First-principles data

| formula | system | method | remark | result |
|---|---|---|---|---|
| Si0.5Ge0.5(100) with Si-OH and Ge-H on every dimer, zigzagging between the two sides of the row | reaction O-H* + MoOCl4 → O-MoOCl3* + HCl, 1.22 nm² cell | r²SCAN+rVV10 | this method missed its lab check on barriers; an electron probably moves on adsorption; one random arrangement of the alloy | activation barrier (from the adsorbed state) 0.76 eV |
| θ-TaN(0001), with a full layer of NH in the places of the next N | reaction N-H* + MoO2Cl2 → N-MoOCl2(OH)*, 0.89 nm² cell | r²SCAN+rVV10 | this method missed its lab check on barriers; crowded by its periodic images; the adsorbed molecule is an ion | activation barrier (from the adsorbed state) 0.96 eV |
| bare TiN(100) | reaction RuCpEt(CO)2 → Ru(C5H5)Et(CO)* + CO* (RuCpEt(CO)2 = dicarbonyl(cyclopentadienyl)(ethyl)ruthenium) at a full inhibitor layer of butanethiol (bound by BuSH → C4H9S* + ½ H2; 5.6 per nm²), less one molecule per cell,, 1.78 nm² cell | rev-vdW-DF2//r²SCAN+rVV10 | not checked against measurements; a higher saddle may lie on the way; a spectator ligand has slipped on or left its metal; an unconfirmed saddle; its electronic state is in doubt; the inhibitors move aside, over an unknown barrier; the reference layer relaxed to a lower form | activation barrier (from the adsorbed state) 3.19 eV |
| amorphous HfO2 with 6.7×10¹⁴ OH/cm² | reaction O-H* + SiH3(nBu) → O-SiH2(nBu)* + H2 (SiH3(nBu) = butylsilane), 1.19 nm² cell | r²SCAN+rVV10 | this method missed its lab check on barriers; a lower path may exist; one patch of a glass that a learned potential made | activation barrier (from the adsorbed state) 1.13 eV; transition-state energy (relative to the separated reactants) 0.28 eV |